{"compound": "the gas-phase abstraction Nb(CH3)3Cl2 + CH3 → Nb(CH3)3Cl + CH3Cl", "method": "PW6B95-D3(BJ)//ωB97X-D3(BJ)", "remark": "the same calculation in ωB97M-V missed its lab check on activation energies", "enthalpy of activation at 298 K (doublet pathway, from separated reactants) [kJ mol⁻¹]": 47.5}
{"compound": "gas-phase ligand exchange between InF3 and SiH(CH3)3 to form InHF2 and SiF(CH3)3", "method": "r²SCAN-D4//ωB97X-D3(BJ)", "remark": "not checked against measurements", "enthalpy barrier at 298 K with respect to the free reactants on the singlet potential energy surface [kJ mol⁻¹]": -35.7}
{"compound": "gas-phase ligand transfer SiH[N(CH3)2]3 + AlCl3 → SiCl[N(CH3)2]3 + AlHCl2", "method": "PW6B95-D3(BJ)//ωB97X-D3(BJ)", "remark": "not checked against measurements; the saddle lies below the separated products", "enthalpy barrier at 298 K with respect to the free reactants on the singlet potential energy surface [kJ mol⁻¹]": 7.0}
{"compound": "the gas-phase protolysis SiH2I2 + (CH3)3CNH2 → SiH2INHC(CH3)3 + HI", "method": "r²SCAN-D4//ωB97X-D3(BJ)", "remark": "the same calculation in ωB97M-V missed its lab check on activation energies; the saddle lies below the separated products", "enthalpy barrier at 298 K with respect to the free reactants on the singlet potential energy surface [kJ mol⁻¹]": -13.8}